Calculated properties

- InGaZnO4 (IGZO) (P2/m, #10), N_O–Sn_Ga complex, row-ordered Ga/Zn, q = +1, S = 1/2, O site coordinated by 2 Ga and 2 Zn (mean distance 2.03 Å), approximately C1 symmetry: DD-PBE0 on HSE06 geometries net spin magnetization summed over all Ga sites -0.01 electrons, net spin magnetization summed over all In sites 0.00 electrons, net spin magnetization summed over all N sites 0.83 electrons, net spin magnetization summed over all O sites 0.16 electrons, net spin magnetization summed over all Sn sites -0.01 electrons, net spin magnetization summed over all Zn sites 0.02 electrons
- wurtzite gallium nitride (P6_3mc, #186), Ga_i center, charge state +2, total spin 1/2, approximate point group C3v: HSE net spin magnetization summed over all Ga sites 0.46 electrons, net spin magnetization summed over all N sites 0.54 electrons